Simulation summary

| compound | space group | system | functional | calculated bandgap [eV] |
|---|---|---|---|---|
| tetragonal C<sub>2</sub>HgN<sub>2</sub> | I-42d, tetragonal | at 1 GPa | HSE06+D3(BJ) | 6.08 |
| orthorhombic Zr<sub>3</sub>VCo<sub>2</sub> intermetallic | Fmm2, orthorhombic | - | hybrid DFT (HSE06) | 0.00 |
| tetragonal NaCdAsO<sub>4</sub> | I-4, tetragonal | - | MGGAC | 3.31 |
| tetragonal HfZrMoCu intermetallic | P4mm, tetragonal | - | HISS | 0.00 |
| trigonal BaLaSi<sub>2</sub>Ge<sub>2</sub> | P-3m1, trigonal | - | AM05 | 0.00 |
| Mg3Cd2 | C2/m | - | SCAN | 0.00 |
| monoclinic KRbCdZn<sub>2</sub>Se<sub>4</sub> | Cm, monoclinic | on the lattice of KRbMgZn2Se4 | hybrid DFT (HSE06) | 2.34 |
| rhombohedral sodium beryllium arsenide (NaBe<sub>4</sub>As<sub>3</sub>) | R-3m, rhombohedral | - | r2SCAN+rVV10 | 0.86 |
| tetragonal Sn<sub>4</sub>GeTe<sub>5</sub> | I4, tetragonal | - | HISS | 0.81 |
| tetragonal MgCdSi<sub>2</sub>As<sub>4</sub> | I-4, tetragonal | -1.2% uniaxial strain along [110] | mTASK | 2.46 |
| orthorhombic SeO<sub>2</sub> | Pmc2<sub>1</sub>, orthorhombic | - | MGGAC | 4.53 |
| monoclinic lead tin mercury sulfide (Pb<sub>2</sub>Sn<sub>3</sub>HgS<sub>6</sub>) | Cm, monoclinic | - | r2SCANh | 1.13 |
| orthorhombic SBr | Aea2, orthorhombic | at 4 GPa | HSE06+D3 | 2.70 |
| monoclinic aluminum zirconium nitride (Al<sub>2</sub>ZrN<sub>2</sub>) | C2/m, monoclinic | - | HSE06+D3(BJ) | 0.00 |
| hexagonal yttrium scandium rhodium silicide (Y<sub>3</sub>Sc<sub>3</sub>RhSi<sub>2</sub>) | P-62m, hexagonal | - | vdW-DF3-opt2 | 0.00 |
| orthorhombic In<sub>5</sub>PAs<sub>4</sub> | Imm2, orthorhombic | - | HISS+SOC | 0.88 |